Simulation summary

| Compound | Theory | Remark | Calculated insulator band gap [eV] |
|---|---|---|---|
| amorphous Ho0.7Si0.3O1.41N0.16 on GaN | dielectric-dependent PBE0 | a learned potential made the glass; 4f levels left out | 5.59 |
| amorphous Ta0.7Sc0.3O2.2–4H-SiC interface | dielectric-dependent PBE0 | a learned potential made the glass | 5.83 |
| amorphous MgSiO3–4H-SiC interface | dielectric-dependent PBE0 | a learned potential made the glass | 7.86 |
| amorphous ZrO2–GaN interface | dielectric-dependent PBE0 | a learned potential made the glass | 5.45 |
| amorphous Ti0.8Zr0.2O2–GaN interface | dielectric-dependent PBE0 | a learned potential made the glass | 4.78 |
| amorphous Hf2Tm2O7 on GaN | dielectric-dependent PBE0 | a learned potential made the glass; 4f levels left out | 6.10 |
| amorphous Nb2Ti2O9–4H-SiC interface | dielectric-dependent PBE0 | a learned potential made the glass | 5.16 |
| amorphous GaTaO4 on GaN | dielectric-dependent PBE0 | a learned potential made the glass | 6.10 |
| amorphous Ga0.7Sc0.3O1.5–GaN interface | dielectric-dependent PBE0 | a learned potential made the glass | 5.14 |
| amorphous Zr0.6Be0.4O1.6 on 4H-SiC | dielectric-dependent PBE0 | a learned potential made the glass | 6.02 |
| amorphous Hf0.6Ti0.4O2–4H-SiC interface | dielectric-dependent PBE0 | a learned potential made the glass | 5.33 |
| amorphous Ti0.7Hf0.3O2–4H-SiC interface | dielectric-dependent PBE0 | a learned potential made the glass | 4.92 |
| amorphous Sc0.8Al0.2O1.5 on GaN | dielectric-dependent PBE0 | a learned potential made the glass | 6.04 |
| amorphous Zr0.8La0.2O1.9–GaN interface | dielectric-dependent PBE0 | a learned potential made the glass | 5.71 |
| amorphous Be0.7Si0.3O1.3 on 4H-SiC | dielectric-dependent PBE0 | a learned potential made the glass | 8.56 |
| amorphous Al0.5Zn0.5O0.91N0.23–GaN interface | dielectric-dependent PBE0 | a learned potential made the glass | 4.28 |
| amorphous Ti0.8Mg0.2O1.8–4H-SiC interface | dielectric-dependent PBE0 | a learned potential made the glass | 4.95 |
| amorphous Y0.8Si0.2O1.6–GaN interface | dielectric-dependent PBE0 | a learned potential made the glass | 6.27 |
| amorphous Ca0.5Ta0.5O1.5N0.17–4H-SiC interface | dielectric-dependent PBE0 | a learned potential made the glass | 5.57 |
| amorphous La0.6Y0.4O1.5–4H-SiC interface | dielectric-dependent PBE0 | a learned potential made the glass | 5.30 |
| amorphous Al0.9Ho0.1O0.91N0.39–GaN interface | dielectric-dependent PBE0 | a learned potential made the glass; 4f levels left out | 5.43 |
| amorphous Ti0.8Nb0.2O2.1–GaN interface | dielectric-dependent PBE0 | a learned potential made the glass | 4.67 |
| amorphous Y0.6Al0.4O1.5–4H-SiC interface | dielectric-dependent PBE0 | a learned potential made the glass | 6.21 |
| amorphous Si0.9Ca0.1O1.9–GaN interface | dielectric-dependent PBE0 | a learned potential made the glass | 8.66 |
| amorphous Nd2O3 on 4H-SiC | dielectric-dependent PBE0 | a learned potential made the glass; 4f levels left out | 4.95 |
| amorphous Sc0.6Hf0.4O1.46N0.16–4H-SiC interface | dielectric-dependent PBE0 | a learned potential made the glass | 5.12 |
| amorphous Al0.8Sr0.2O1.4–GaN interface | dielectric-dependent PBE0 | a learned potential made the glass | 6.89 |
| amorphous Al0.6Nb0.4O1.9 on GaN | dielectric-dependent PBE0 | a learned potential made the glass | 6.29 |
| amorphous Al0.8Sr0.2O1.4–4H-SiC interface | dielectric-dependent PBE0 | a learned potential made the glass | 6.89 |
| amorphous Sc2Zr2O7 on 4H-SiC | dielectric-dependent PBE0 | a learned potential made the glass | 5.80 |
| amorphous Hf0.6Ta0.4O1.6N0.4 on 4H-SiC | dielectric-dependent PBE0 | a learned potential made the glass | 4.42 |
| amorphous NbTaO5–4H-SiC interface | dielectric-dependent PBE0 | a learned potential made the glass | 5.09 |